crystal & symmetry & method & remark & result \\
\hline
cubic ordered Mg₀.₂₅Hg₀.₇₅ & No. 221 & isotropic Eliashberg theory in PBEsol & - & superconducting critical temperature Tc from the isotropic Eliashberg equations 2.3 K \\
Ru2Be3 & P4/mbm & PBEsol & - & full-QHA αV/3 at 300 K (PBEsol) 8.0 ×10⁻⁶ K⁻¹; degree of compensation of positive thermal expansion by NTE modes at T = 300 K, calculated with PBEsol 0.0 % \\
KTlCl4 & I41/a & r2SCAN+rVV10 & - & pressure dependence of the mean index of refraction d⟨n⟩/dP 37.33 10⁻³ per GPa; stress-optical constant C_max 48.5 per TPa; highest AO figure of merit for longitudinal acoustic waves 45.51 10⁻¹⁵ s³/kg; maximum Brillouin figure of merit n⁷p²/(ρv) 431.1 10⁻⁹ m² s/kg \\
orthorhombic GaSnO(BO₃) & No. 62 & DD-r2SCANH with spin-orbit coupling & - & lowest direct band-to-band transition energy minus band gap in DD-r2SCANH 0.00 eV \\
trigonal Tc & No. 164 & PBEsol & - & Allen–Dynes logarithmic average frequency 17.7 meV; clean-limit London penetration depth 37 nm; clean-limit coherence length 20 nm; relative width of the superconducting gap distribution on the Fermi surface 34 %; λ × mean-squared phonon energy 411 meV² \\
tetragonal FrLaO₂ & No. 122 & r2SCAN & - & crystallographic density Dx 6.04 g/cm³; E_hull (compound itself excluded from the hull) 79 meV per atom \\
orthorhombic BaYCuSe₃ & No. 63 & r2SCAN+rVV10 & without LO-TO splitting & ω_max(Γ) 210 cm⁻¹ \\
Bi3Se4Br & C2/m & r2SCAN+rVV10 & - & formation energy -0.51 eV atom⁻¹ \\
orthorhombic Ca₂LuAgSe₄ & No. 65 & r2SCAN & - & clamped-ion dielectric permittivity ε(∞) 6.38 \\
rhombohedral Ca₃BiSb & No. 148 & r2SCAN & - & net spin moment 0.00 μ_B/atom \\
LiNbO3-type FeScO₃ & - & r2SCAN+U & - & net spin moment 0.00 μ_B/atom \\
Ti2TaGe & P4/mmm & a learned potential, harmonic, on a structure that the potential relaxed and DFT didn't & - & lowest zone-center optical phonon frequency (MLIP, imaginary shown as negative) 151 cm⁻¹; maximum phonon frequency at Γ from a machine-learned interatomic potential (no NAC) 259 cm⁻¹; MLIP-predicted frequency of the softest cell-doubling mode (negative for an unstable mode) 85 cm⁻¹; frequency of the most unstable phonon mode with a machine-learned interatomic potential (negative, or 0 if all modes are stable) 0 cm⁻¹; maximum phonon frequency (machine-learning potential) 297 cm⁻¹; mean phonon frequency ⟨ω⟩ (MLIP) 189 cm⁻¹ \\